{"formula": "YSi₃N₅", "sg": "P2₁2₁2₁", "xc": "DFT-r2SCAN", "4d orbital population per Y atom (occupied states)": 1.2, "centroid of the occupied Y 4d PDOS (E_VBM = 0) [eV]": -2.07, "3p orbital population per Si atom (occupied states)": 1.1, "centroid of the occupied Si 3p PDOS (E_VBM = 0) [eV]": -4.69, "2p orbital population per N atom (occupied states)": 4.5, "centroid of the occupied N 2p PDOS (E_VBM = 0) [eV]": -2.97}
{"formula": "Sr₂IrPtN", "sg": "P4/mmm", "xc": "DFT-r2SCAN", "5d orbital population per Ir atom (occupied states)": 7.7, "occupied Ir 5d band centre relative to EF [eV]": -2.63, "5d orbital population per Pt atom (occupied states)": 9.6, "occupied Pt 5d band centre relative to EF [eV]": -1.60, "2p orbital population per N atom (occupied states)": 4.2, "occupied N 2p band centre relative to EF [eV]": -4.96}
{"formula": "MgRhIr₂", "sg": "Imma", "xc": "DFT-r2SCAN", "4d orbital population per Rh atom (occupied states)": 8.4, "occupied Rh 4d band centre relative to EF [eV]": -2.70, "5d orbital population per Ir atom (occupied states)": 8.0, "occupied Ir 5d band centre relative to EF [eV]": -3.10}
{"formula": "BaCaMgP₂", "sg": "Cmc2₁", "xc": "r²SCAN+rVV10", "5p orbital population per Ba atom (occupied states)": 6.0, "centroid of the occupied Ba 5p PDOS (E_VBM = 0) [eV]": -13.16, "3p orbital population per P atom (occupied states)": 5.0, "centroid of the occupied P 3p PDOS (E_VBM = 0) [eV]": -1.56}
{"formula": "ZnSb₂F₁₂", "sg": "P1̄", "xc": "r²SCAN+rVV10", "2p orbital population per F atom (occupied states)": 5.6, "centroid of the occupied F 2p PDOS (E_VBM = 0) [eV]": -1.66}
{"formula": "Ba₂Pb(OH)₆", "sg": "R3̄", "xc": "r²SCAN+rVV10", "5p orbital population per Ba atom (occupied states)": 5.9, "centroid of the occupied Ba 5p PDOS (E_VBM = 0) [eV]": -11.50, "6s orbital population per Pb atom (occupied states)": 1.9, "centroid of the occupied Pb 6s PDOS (E_VBM = 0) [eV]": -5.89, "6p orbital population per Pb atom (occupied states)": 1.1, "centroid of the occupied Pb 6p PDOS (E_VBM = 0) [eV]": -3.26}
{"formula": "K₄PdO₄", "sg": "I4/m", "xc": "DFT-r2SCAN", "3p orbital population per K atom (occupied states)": 5.9, "occupied K 3p band centre relative to EF [eV]": -13.18, "4d orbital population per Pd atom (occupied states)": 8.0, "occupied Pd 4d band centre relative to EF [eV]": -3.96, "2p orbital population per O atom (occupied states)": 5.0, "occupied O 2p band centre relative to EF [eV]": -2.06}
{"formula": "Ni₂Pt", "sg": "Pm", "xc": "DFT-r2SCAN", "3d orbital population per Ni atom (occupied states)": 8.8, "occupied Ni 3d band centre relative to EF [eV]": -2.18, "5d orbital population per Pt atom (occupied states)": 9.0, "occupied Pt 5d band centre relative to EF [eV]": -3.93}
{"formula": "SmMo₆S₈", "sg": "R3̄", "xc": "DFT-r2SCAN", "5d orbital population per Sm atom (occupied states)": 1.7, "4d orbital population per Mo atom (occupied states)": 5.2, "occupied Mo 4d band centre relative to EF [eV]": -2.63, "3p orbital population per S atom (occupied states)": 4.5, "occupied S 3p band centre relative to EF [eV]": -3.93}
{"formula": "AsOF", "sg": "P2₁/c", "xc": "r²SCAN+rVV10", "4s orbital population per As atom (occupied states)": 1.5, "centroid of the occupied As 4s PDOS (E_VBM = 0) [eV]": -6.68, "4p orbital population per As atom (occupied states)": 1.6, "centroid of the occupied As 4p PDOS (E_VBM = 0) [eV]": -3.84, "2p orbital population per O atom (occupied states)": 4.9, "centroid of the occupied O 2p PDOS (E_VBM = 0) [eV]": -3.26}
{"formula": "TiFe₄Al", "sg": "F4̄3m", "xc": "DFT-r2SCAN", "3d orbital population per Ti atom (occupied states)": 3.0, "occupied Ti 3d band centre relative to EF [eV]": -1.85, "3d orbital population per Fe atom (occupied states)": 6.8, "occupied Fe 3d band centre relative to EF [eV]": -2.41, "3p orbital population per Al atom (occupied states)": 2.6, "occupied Al 3p band centre relative to EF [eV]": -3.59}
{"formula": "Gd₂YNiPt₂Sn₃", "sg": "Amm2", "xc": "DFT-r2SCAN", "5p orbital population per Sn atom (occupied states)": 2.9, "occupied Sn 5p band centre relative to EF [eV]": -3.11}
{"formula": "Zn₃Ga₈", "sg": "Pm3̄m", "xc": "DFT-r2SCAN", "3d orbital population per Zn atom (occupied states)": 9.9, "occupied Zn 3d band centre relative to EF [eV]": -7.99, "4s orbital population per Ga atom (occupied states)": 1.3, "occupied Ga 4s band centre relative to EF [eV]": -6.11, "4p orbital population per Ga atom (occupied states)": 2.2, "occupied Ga 4p band centre relative to EF [eV]": -3.75}
{"formula": "InTa6Cl18", "sg": "R-3", "xc": "DFT-r2SCAN", "5s orbital population per In atom (occupied states)": 0.8, "centroid of the occupied In 5s PDOS (E_VBM = 0) [eV]": -8.46, "5p orbital population per In atom (occupied states)": 1.3, "5d orbital population per Ta atom (occupied states)": 3.5, "centroid of the occupied Ta 5d PDOS (E_VBM = 0) [eV]": -3.42, "3p orbital population per Cl atom (occupied states)": 5.3}
{"formula": "Ni₁₄AlSb", "sg": "P4/mmm", "xc": "DFT-r2SCAN", "5p orbital population per Sb atom (occupied states)": 3.5, "occupied Sb 5p band centre relative to EF [eV]": -5.61}
{"formula": "Tl4Ce3NpS8", "sg": "R-3m", "xc": "r²SCAN+rVV10", "6d orbital population per Np atom (occupied states)": 1.9, "5f orbital population per Np atom (occupied states)": 4.2, "centroid of the occupied Np 5f PDOS (E_VBM = 0) [eV]": -0.78, "3p orbital population per S atom (occupied states)": 4.6, "centroid of the occupied S 3p PDOS (E_VBM = 0) [eV]": -3.24}
{"formula": "LaPdBi", "sg": "P63mc", "xc": "r²SCAN+rVV10", "6s orbital population per Bi atom (occupied states)": 1.6, "occupied Bi 6s band centre relative to EF [eV]": -11.30, "6p orbital population per Bi atom (occupied states)": 3.5, "occupied Bi 6p band centre relative to EF [eV]": -2.86}
{"formula": "La₄GeSb₂Se", "sg": "P2/m", "xc": "r²SCAN+rVV10", "5d orbital population per La atom (occupied states)": 2.0, "4f orbital population per La atom (occupied states)": 0.1, "occupied La 4f band centre relative to EF [eV]": -1.37, "4s orbital population per Ge atom (occupied states)": 1.4, "occupied Ge 4s band centre relative to EF [eV]": -7.21, "4p orbital population per Ge atom (occupied states)": 3.1}
{"formula": "YRh2Ga2", "sg": "I4/mmm", "xc": "DFT-r2SCAN", "4p orbital population per Ga atom (occupied states)": 2.3, "occupied Ga 4p band centre relative to EF [eV]": -2.97}
{"formula": "UPH", "sg": "P6̄m2", "xc": "DFT-r2SCAN", "6d orbital population per U atom (occupied states)": 2.6, "5f orbital population per U atom (occupied states)": 2.8, "occupied U 5f band centre relative to EF [eV]": -1.02, "3p orbital population per P atom (occupied states)": 3.5, "occupied P 3p band centre relative to EF [eV]": -2.32, "1s orbital population per H atom (occupied states)": 1.0}
{"formula": "Pd5AgTe", "sg": "P4/mmm", "xc": "DFT-r2SCAN", "4d orbital population per Pd atom (occupied states)": 9.4, "occupied Pd 4d band centre relative to EF [eV]": -2.51, "4d orbital population per Ag atom (occupied states)": 9.8, "occupied Ag 4d band centre relative to EF [eV]": -4.00, "5s orbital population per Te atom (occupied states)": 1.7, "occupied Te 5s band centre relative to EF [eV]": -12.79}
{"formula": "EuB₂H₆", "sg": "C2/m", "xc": "DFT-r2SCAN", "1s orbital population per H atom (occupied states)": 0.9, "centroid of the occupied H 1s PDOS (E_VBM = 0) [eV]": -6.55}
{"formula": "Ca2Cu2As3", "sg": "Cmcm", "xc": "DFT-r2SCAN", "3d orbital population per Cu atom (occupied states)": 9.7, "occupied Cu 3d band centre relative to EF [eV]": -3.04, "4s orbital population per As atom (occupied states)": 1.8, "occupied As 4s band centre relative to EF [eV]": -11.07, "4p orbital population per As atom (occupied states)": 4.3, "occupied As 4p band centre relative to EF [eV]": -3.01}
{"formula": "La₆RuSe₅", "sg": "C2/m", "xc": "r²SCAN+rVV10", "5d orbital population per La atom (occupied states)": 2.0, "occupied La 5d band centre relative to EF [eV]": -2.88, "4f orbital population per La atom (occupied states)": 0.2, "occupied La 4f band centre relative to EF [eV]": -2.23, "4d orbital population per Ru atom (occupied states)": 7.4, "occupied Ru 4d band centre relative to EF [eV]": -1.99}
{"formula": "Sc₄Co₇Ge₆", "sg": "Im3̄m", "xc": "DFT-r2SCAN", "4p orbital population per Ge atom (occupied states)": 3.1, "occupied Ge 4p band centre relative to EF [eV]": -3.36}
{"formula": "Tl2Cr2TeSe6", "sg": "C2/m", "xc": "r²SCAN+rVV10", "6s orbital population per Tl atom (occupied states)": 1.9, "centroid of the occupied Tl 6s PDOS (E_VBM = 0) [eV]": -5.47, "6p orbital population per Tl atom (occupied states)": 1.0, "3d orbital population per Cr atom (occupied states)": 4.7, "centroid of the occupied Cr 3d PDOS (E_VBM = 0) [eV]": -2.66, "5s orbital population per Te atom (occupied states)": 2.0}
{"formula": "TaRuRhAl", "sg": "F4̄3m", "xc": "DFT-r2SCAN", "5d orbital population per Ta atom (occupied states)": 3.7, "occupied Ta 5d band centre relative to EF [eV]": -4.05, "4d orbital population per Ru atom (occupied states)": 7.5, "occupied Ru 4d band centre relative to EF [eV]": -3.39, "4d orbital population per Rh atom (occupied states)": 8.3, "occupied Rh 4d band centre relative to EF [eV]": -4.03}
{"formula": "LaPdPt", "sg": "Imma", "xc": "DFT-r2SCAN", "5d orbital population per La atom (occupied states)": 2.1, "occupied La 5d band centre relative to EF [eV]": -3.12, "4f orbital population per La atom (occupied states)": 0.2, "occupied La 4f band centre relative to EF [eV]": -2.52, "4d orbital population per Pd atom (occupied states)": 9.2, "occupied Pd 4d band centre relative to EF [eV]": -3.27}
{"formula": "C₈H₇Co₂O₆P", "sg": "Cc", "xc": "r²SCAN+rVV10", "3d orbital population per Co atom (occupied states)": 7.2, "centroid of the occupied Co 3d PDOS (E_VBM = 0) [eV]": -2.22, "1s orbital population per H atom (occupied states)": 0.6, "centroid of the occupied H 1s PDOS (E_VBM = 0) [eV]": -6.53, "2p orbital population per C atom (occupied states)": 2.6, "centroid of the occupied C 2p PDOS (E_VBM = 0) [eV]": -5.67}
{"formula": "Gd₃Ru₂Ge₃", "sg": "Cmcm", "xc": "DFT-r2SCAN", "5d orbital population per Gd atom (occupied states)": 2.1, "occupied Gd 5d band centre relative to EF [eV]": -2.23, "4f orbital population per Gd atom (occupied states)": 7.0, "occupied Gd 4f band centre relative to EF [eV]": -5.13, "4d orbital population per Ru atom (occupied states)": 7.4, "occupied Ru 4d band centre relative to EF [eV]": -2.15}
{"formula": "La₄AlSi₃", "sg": "Pmm2", "xc": "DFT-r2SCAN", "5d orbital population per La atom (occupied states)": 2.2, "occupied La 5d band centre relative to EF [eV]": -1.69, "4f orbital population per La atom (occupied states)": 0.1, "occupied La 4f band centre relative to EF [eV]": -1.48, "3p orbital population per Al atom (occupied states)": 2.1, "occupied Al 3p band centre relative to EF [eV]": -1.98}
{"formula": "HfMn₄Ge₆", "sg": "Fmm2", "xc": "DFT-r2SCAN", "4p orbital population per Ge atom (occupied states)": 2.8, "occupied Ge 4p band centre relative to EF [eV]": -3.66}